First-principles data

Q: What does r²SCAN give for NiRhIrPt (space group P4mm)?
A: The d ln μ/d ln V of the magnetic moment μ is 7.79 and the bulk modulus −V(∂P/∂V) is 266 GPa.

Q: What does r²SCAN give for SrTiIr (space group P4/nmm)?
A: The real part of the dielectric function at 633 nm is 2.0 and the imaginary part of the relative permittivity at 633 nm is 17.

Q: What does r²SCAN+rVV10 give for Pb2(HF2)F3 (space group Cmcm)?
A: The effective mass of electrons along the crystallographic c axis is 0.43 m0, the effective electron mass in the b direction is 1.2 m0 and the effective mass of electrons along the crystallographic a axis is 2.2 m0.

Task: estimate the r²SCAN result for HfFe2P2 (space group P-3m1).
Answer: ε″ (interband, 0.5 eV) 52, ε″ (interband, 0.75 eV) 39, ε″ (interband, 1 eV) 30, ε″ (interband, 1.25 eV) 26, ε″ (interband, 1.5 eV) 26 and ε″ (interband, 2 eV) 15

Task: estimate the r²SCAN result for Zr2ZnGe (space group P21/m).
Answer: mean Bader basin volume V_Bader of Zr 16.2 Å3, mean Bader basin volume V_Bader of Zn 19.8 Å3 and mean Bader basin volume V_Bader of Ge 23.3 Å3

Q: What does r²SCAN+rVV10 give for K2Mo3As3 (space group P-6m2)?
A: The enthalpy of formation is -0.42 eV per atom.

Q: What does r²SCAN give for Sr2Pd3AuZn4 (space group P-4m2)?
A: The ε″ (interband, 0.5 eV) is 82, the ε″ (interband, 0.75 eV) is 52, the ε″ (interband, 1 eV) is 49, the ε″ (interband, 1.25 eV) is 27, the ε″ (interband, 1.5 eV) is 24 and the ε″ (interband, 2 eV) is 11.

Task: estimate the r²SCAN result for Y2HfCo2 (space group Immm).
Answer: paramagnetic Curie temperature θ_p 136 K

Q: What does r²SCAN give for La4YSc3Se8 (space group R-3m)?
A: The ⟨q_Bader⟩(La) is 1.43 e, the ⟨q_Bader⟩(Y) is 1.77 e, the ⟨q_Bader⟩(Sc) is 1.63 e and the ⟨q_Bader⟩(Se) is -1.55 e.

Task: estimate the r²SCAN+U result for Li4Cr2(HPO4)3(PO4) (space group P1).
Answer: ⟨q_Bader⟩(Li) 0.91 e, ⟨q_Bader⟩(Cr) 1.80 e, ⟨q_Bader⟩(H) 0.66 e, ⟨q_Bader⟩(P) 3.88 e and ⟨q_Bader⟩(O) -1.55 e

Task: estimate the r²SCAN+U result for Y2NiRhO6 (space group P21/c).
Answer: total magnetic moment per atom 0.10 μB/atom

Q: What does r²SCAN+rVV10 shifted to the HSE06 gap give for BaLaAgS3 (space group Cmcm)?
A: The long-wavelength refractive index is 2.41, the electronic dielectric constant is 5.80, the 589 nm refractive index is 2.55, the long-wavelength birefringence is 0.069, the birefringence Δn at 589 nm is 0.080 and the Abbe's number is 13.

Q: What does r²SCAN give for ScInBr4 (space group C2/m)?
A: The bandgap (r2SCAN, SOC not included) is 1.61 eV.

Q: What does r²SCAN+rVV10 give for C10H28Cl4P4Si (space group P-1)?
A: The shortest C–H bond length is 1.09 Å, the shortest C–P bond length is 1.80 Å and the shortest Si–Cl bond length is 2.23 Å.

Q: What does r²SCAN give for Ca3Ga2Si3O12 (space group Ia-3d)?
A: The oxygen 2p occupation number per atom is 5.2 and the O 2p-band center vs. VBM (occupied states) is -2.12 eV.

Q: What does r²SCAN give for BaNiSi (space group Cmce)?
A: The ⟨q_Bader⟩(Ba) is 1.22 e, the ⟨q_Bader⟩(Ni) is -0.82 e and the ⟨q_Bader⟩(Si) is -0.40 e.